* an O vacancy near the interface of SiO2 on the polar faces of Al0.25Ga0.75N, 4.7 Å into the amorphous SiO2 from interface 2, the N face, (000-1), of Al0.25Ga0.75N against SiO2, at a site bonded to 2 Si: hybrid DFT (HSE06) (remark: one site in one model; shallow levels aren't counted; its rebonding leaves an atom further out short of a bond) most stable defect charge state with the Fermi energy at the valence-band maximum of Al0.25Ga0.75N 2 e, thermodynamically stable charge state at E_F = E_CBM in Al0.25Ga0.75N 0.00 e